orthorhombic tritin tetroxide (Sn3O4) in No. 55 / DFT (PBEsol) / lowest optical phonon frequency at Γ (imaginary shown as negative) 56.24 cm^-1 / average lattice thermal conductivity at 300 K 4.338 W m⁻¹ K⁻¹ / average κL at 300 K (isotopically pure) 4.388 W m⁻¹ K⁻¹
monoclinic SnHfS2Se2 in No. 8 / DFT-LDA (remark: doubtful: it includes the strain energy of another functional's geometry) / formation energy per atom -0.89 eV atom⁻¹
IrSb in P63/mmc / r2SCAN meta-GGA / N(E) within ~0.2 eV of EF 0.440 states/eV per atom / average Fermi velocity 8.320 10⁵ m/s / shear modulus (VRH average) 68.79 GPa / polycrystalline Young's modulus (Hill) 182.9 GPa / elastic stiffness constant C11 250.6 GPa / elastic stiffness constant C12 153.8 GPa
zinc-blende InSb in F-43m, at 2 GPa / PBEsol+SOC / calculated band gap 0.00 eV [observed: InSb (sphalerite, F-43m) at ambient pressure: band gap 0.18 eV (at Γ)]
triclinic RhCo7Ta4 in No. 2 / DFT (PBEsol) / mass per unit volume 13.53 g/cm³ / ⟨dNN⟩ 2.512 Å / cell parameter a 4.447 Å / cell length b 6.039 Å / cell parameter along the c axis 6.381 Å / average distance from Rh to its 12 nearest neighbors 2.619 Å
monoclinic ThCs2Rb2O4 in No. 12 / r2SCAN meta-GGA (remark: without LO-TO splitting) / highest Γ-point phonon frequency 501 cm^-1
HfAg5 in P4/mmm, +2% biaxial strain in the (001) plane / HSEsol / calculated band gap 0.00 eV
tetragonal WHf4 in No. 87 / r2SCAN meta-GGA (remark: without LO-TO splitting) / highest Γ-point phonon frequency 160 cm^-1
monoclinic PtPdSr2As2 in No. 7 / MACE-MPA-0 (machine-learned potential) / formation energy per atom -1.00 eV atom⁻¹
cubic RhLi2Sb in No. 216 / SevenNet-0 (machine-learned potential) / isotropic aggregate VP 4.218 km/s / shear sound speed (polycrystalline) 1.757 km/s / θD from elastic constants 237.4 K
cubic AlAuScLi in No. 216 / MGGAC / CBM effective mass 0.76 m₀
cubic MnCrNb2 in No. 225, -2% uniaxial strain along [001] / HSE06 hybrid DFT / lowest optical phonon frequency at Γ (imaginary shown as negative) 236.4 cm^-1
Zn5Ag3Al4 in Cm / DFT-LDA / formation energy per atom -0.03 eV atom⁻¹
cubic polonium dioxide (PoO2) in No. 225, +3% biaxial strain in the (001) plane / HSE06 hybrid DFT / calculated band gap 2.22 eV
TiNi2Ga in P4/mmm / PET-OMat-S (machine-learned potential) / elastic stiffness constant C44 54.29 GPa / Poisson's ratio (Voigt–Reuss–Hill average) 0.386 / isotropic aggregate VP 5.166 km/s / shear sound speed (polycrystalline) 2.223 km/s / θD from elastic constants 317.6 K
Cs2TaSBr5 in I4mm / r2SCAN+rVV10 / calculated smallest valence-to-conduction band gap at the same k-point 2.115 eV